Computed values

We ran HSEsol on a sheet of Pb3I5Cl (remark: doubtful: it includes the strain energy of another functional's geometry) and found that its alloy formation energy referenced to the corresponding PbI₂ and PbCl₂ sheets is 2.347 meV/atom.